compound & case & theory & remark & result \\
\hline
SiO2(101) surface (α-cristobalite) bearing 4.9 OH/nm² as single silanols & reaction O-H* + B(OEt)3 → O-B(OEt)2* + EtOH (first ligand exchange), 1.63 nm² cell & r²SCAN+rVV10 & - & Bader charge of the reacting B atom at the transition state 2.44 e \\
bare Ru(0001) & reaction F* + BF2* → BF3 (ligand's removal by a reducing agent's fragment; following BF3 → BF2* + F*; the grafted B is bonded to one Ru of the surface), 1.01 nm² cell & r²SCAN+rVV10 & - & Bader charge of the reacting B atom at the transition state 1.65 e \\
amorphous Si3N4 with 4.3 NH2 and 4.3 NH per 100 Å² of surface & reaction N-H* + HBpin → N-B(pin)* + H2 (HBpin = pinacolborane), 1.16 nm² cell & r²SCAN+rVV10 & one patch of a glass that a learned potential made; the slab has a lower form & Bader charge of the reacting B atom at the transition state 2.30 e \\
Rh(111) clean surface & reaction BCl3 → BCl2* + Cl* (dissociative adsorption), 0.99 nm² cell & r²SCAN+rVV10 & r2SCAN+rVV10's magnetism here may be an artefact & Bader charge of the reacting B atom at the transition state 1.44 e; Bader charge of the reacting Cl atom at the transition state -0.45 e \\